First-principles data

La3Au3Zn8 (P-1, #2), neutral Zn(La) (17-fold site), 28-atom supercell, elemental reference states by vdW-DF-cx (remark: doubtful: it includes the strain energy of another functional's geometry) => E_form 3.13 eV